Simulation summary

In8Sn (space group I4/mmm) | r2SCAN | bulk elastic modulus: 43 GPa
BiPtTe (space group P213) | r²SCAN+rVV10 | bulk elastic modulus: 100 GPa
Ca2CdP2 (space group Cmc21) | r2SCAN | bulk elastic modulus: 53 GPa
Bi2O10Se3 (space group C2/c) | r²SCAN+rVV10 | bulk elastic modulus: 43 GPa
Br2GeY2 (space group R-3m) | r²SCAN+D4 | bulk elastic modulus: 25 GPa
Pr3SnTe2 (space group C2/c) | r²SCAN+rVV10 | bulk elastic modulus: 58 GPa
α-calcium zinc phosphate | r2SCAN | bulk elastic modulus: 68 GPa
Mn2Fe5Al (space group P4/mmm) | r2SCAN | bulk elastic modulus: 153 GPa